Task: estimate the AM05 result for Ag2F2SeSr2Te (space group P4mm, no. 99).
Answer: K0 60 GPa

Q: What does PET-OMAD-S (machine-learned potential) give for double perovskite strontium aluminum tantalate?
A: The V/N is 11.7 Å³ per atom.

Q: What does DFT-r2SCAN give for intermetallic VCu7 (space group Fm-3m, no. 225) (remark: without LO-TO splitting)?
A: The maximum zone-center phonon frequency (no LO-TO splitting) is 288 1/cm.

Q: What does DFT (LDA) give for Ag2AlInPd2Zr2 (space group P-4m2, no. 115) (remark: doubtful: it includes the strain energy of another functional's geometry)?
A: The E_form is -0.51 eV atom⁻¹.

Q: What does HSE12 give for InB3Sb4 (space group R3m) (at 10 GPa)?
A: The V/N is 19.1 Å³ per atom.

Q: What does TASK give for calcium platinum tungsten oxide (CaPtWO6) (space group P312, no. 149)?
A: The calculated lowest direct bandgap is 2.698 eV.

Task: estimate the PET-OMat-S (machine-learned potential) result for intermetallic NiIn (space group P6/mmm, no. 191) (using the CuIn cell parameters).
Answer: lowest optical phonon frequency at Γ (imaginary shown as negative) 74.50 1/cm

Q: What does WC give for intermetallic TiVMo6 (space group P4/mmm, no. 123)?
A: The density of electronic states g(E) within roughly 0.2 eV on either side of the Fermi level is 0.607 states/eV per atom.